Within HISS, one N atom replacing one O atom in amorphous In-Ga oxide (In:Ga atomic ratio 3:1) (O site, d(Ga–O) = 1.84, 1.88 Å and d(In–O) = 2.18 Å in the defect-free cell) (remark: a learned potential made the glass; not checked against measurements, and a related check on crystals missed; one site in one model) is found to have a transition level below conduction band (+1/-1) of 0.92 eV and a transition level above valence band (+1/-1) of 2.29 eV.
Ge3 La1 Rh1 [I4mm, no. 107] (r²SCAN geometry) was studied in r²SCAN, where its mean Fermi velocity equals 6.51 ×10⁵ m/s.
Within LDA, w-AlN:Lu with Lu at 16.7% of cation sites (zero stress, one Al40Lu8N48 special quasirandom structure (SQS)) (remark: not checked against measurements) is found to have a lattice constant a of 3.189 Å and a lattice constant c of 5.005 Å.
one added water molecule (whole or as two hydroxyls) in amorphous In-Ga-Zn oxide (In:Ga:Zn = 1:3:2) (at a site beside a void where it rests at charge 0 as two hydroxyls, with O bonded to Zn at 1.94 Å, In at 2.14 Å, Zn at 2.39 Å, and O bonded to Zn at 2.04 Å, In at 2.18 Å, In at 2.42 Å, Fermi level at the conduction band minimum, against water vapour) was studied in HSE06 (remark: a learned potential made the glass; not checked against measurements, and a related check on crystals missed; without dispersion; one site in one model), where its formation energy (charge 0) equals -0.76 eV.